DD-r2SCANH with spin-orbit coupling predicts that wolframite-type GaTaO4 has an excess of the least direct gap over the band gap by DD-r2SCANH of 0.20 eV.
r2SCAN+U predicts that orthorhombic perovskite CaCrO3 has a volume of 10.5 Å³/atom.